First-principles data

According to PET-OMAD-S (machine-learned potential), a substitutional Zr dopant in alpha-Hf (1 in 36) has a substitution energy of -0.01 eV.
At the PET-OMAD-S (machine-learned potential) level, the (11-20) surface of ZrWN2 in P-6m2 (3.6 Å film) shows a surface energy of 1.37 J/m².
At the PBEsol level, an As substitutional on Se (6-fold site) in a sheet of ordered Sb₂Se₁.₅Te₁.₅ (1 in 6) shows a theoretical widest gap near the Fermi level of 0.369 eV and a theoretical gap between filled and empty levels of 0.000 eV.
According to PBEsol, ordered Mg₀.₂₅Zn₀.₇₅Cl₂ in P1 has a volume of 26.1 Å³ per atom.
According to PBE, a (100) slab of VWMoSi₆ in Fmm2 (9.1 Å film) has a theoretical band gap of 0.00 eV.
When FeRh (Pm-3m) is measured, the ordered moment is 3.2 μB (CsCl type, for Fe, antiferromagnetic phase, neutron diffraction). According to PBEsol, B2 FeRh in Pm-3m has a density of states within about 0.4 eV of the Fermi level of 1.100 states/eV per atom, a spin polarisation near the Fermi level of -61.89 % and a largest spin moment on one atom of 3.120 μB.
In the lab, CrSi2 (C40, P6222) shows a work function of 3.9 eV. According to PBE, the (110) surface of CrSi2 in I4/mmm (8.6 Å film) (remark: doubtful) has a work function of 4.26 eV.
At the PET-MAD-S 1.6 (machine-learned potential) level, an As substitutional on Te (site 1 of 2) in Cu₂CdGeTe₄ in C2 (under +0.75% of biaxial strain in the (110) plane, 1 in 20) shows a substitution energy of 0.75 eV.